First-principles data

DFT-r2SCAN run on In4PtPdBa2 in Amm2 finished: plasma frequency = 3.7 eV, root-mean-square Fermi velocity = 0.60 ×10⁶ m/s, logarithmic average phonon frequency ω_log = 8.4 meV, Allen–Dynes root-mean-square phonon frequency ω2 = 10 meV, product λ⟨ω²⟩ of electron-phonon coupling strength and mean-square phonon energy = 37 meV², phonon energy at which the cumulative electron-phonon coupling λ(ω) reaches half its total = 8.8 meV
r²SCAN+U and HSE06 run on MnSrTeO6 in P312 finished: highest polar longitudinal optical phonon frequency = 729 1/cm
DFT-r2SCAN run on AuGeAs in C2, at 600 K finished: lattice thermal conductivity = 9.2 W/m·K, lattice thermal conductivity κl in the absence of isotopic disorder = 9.2 W/m·K, κL at 100 nm grain size = 4.9 W/m·K, phonon thermal diffusivity Dph = 4.9 mm²/s, heat capacity at constant volume (Cv) = 1.87 MJ/(m³ K), mode-heat-capacity-weighted average anharmonic linewidth as a percentage of frequency = 1.1
r²SCAN+rVV10 run on In3Se4 in R-3m, at 300 K finished: size of cubic forces relative to harmonic forces in per cent for classical thermal motion = 22, percent of heat-carrying phonon scattering due to four-phonon processes = 20, tunnelling contribution as a percentage of thermal conductivity = 14
DFT-r2SCAN run on Al4Sr9Ba3O16F4 in P422 finished: isochoric specific heat capacity (298 K) = 0.450 J/(g K)
r²SCAN+U run on βII-dilithium manganese silicate finished: highest phonon frequency ω_max = 990 1/cm, maximum longitudinal phonon frequency at the Gamma point = 990 1/cm, average phonon frequency ⟨ω⟩ = 448 1/cm, θD (from mean phonon frequency) = 859 K, largest phonon band gap = 177 1/cm, zero-point energy = 83.2 meV/atom
r²SCAN+rVV10 run on Ca5As4 in Cmce, at 300 K finished: a-axis phonon thermal conductivity κph = 1.9 W/m·K, κL along b = 1.7 W/m·K, lattice thermal conductivity κl in the c direction = 2.1 W/m·K
r²SCAN+rVV10 run on α-stannous selenide in Pnma finished: minimum Sn–Se interatomic distance = 2.76 Å
DFT-r2SCAN run on SnNaKF6 in Pna2_1 (remark: signs depend on the cell's orientation) finished: electronic contribution to the Pockels coefficient r51 = -0.03 pm/V, electronic contribution to the Pockels coefficient r13 = -0.03 pm/V, electronic contribution to the Pockels coefficient r23 = 0.01 pm/V, electronic contribution to the Pockels coefficient r42 = 0.01 pm/V, electronic contribution to the Pockels coefficient r33 = -0.02 pm/V
PBEsol + spin-orbit coupling run on ThNi2H2 in P6/mmm finished: superconducting gap parameter Δ = 0.11 meV, London penetration depth λL = 47 nm, coherence length in the superconducting state = 660 nm, electronic specific heat coefficient γ including electron-phonon enhancement = 7.7 mJ/(K² mol of formula units), DOS at EF summed over both spin channels = 0.45 per eV per atom, plasma frequency = 5.1 eV
r²SCAN+rVV10 and r²SCAN run on MoW2S6 in P-6m2 finished: dominant Raman mode frequency = 356 1/cm, Raman peak area percent (strongest line) = 40, scattering efficiency of the most intense Raman band = 1200 ×10⁻⁹ per cm per sr, total Raman scattering efficiency = 3100 ×10⁻⁹ per cm per sr, average high-frequency dielectric constant ε∞ = 10.49
DFT-r2SCAN run on kiddcreekite (WSnCu6S8), at 300 K finished: lattice thermal conductivity = 6.9 W/m·K, lattice thermal conductivity κl in the absence of isotopic disorder = 7.0 W/m·K, κL at 100 nm grain size = 2.9 W/m·K, phonon thermal diffusivity Dph = 3.6 mm²/s, heat capacity at constant volume (Cv) = 1.90 MJ/(m³ K), mode-heat-capacity-weighted average anharmonic linewidth as a percentage of frequency = 2.4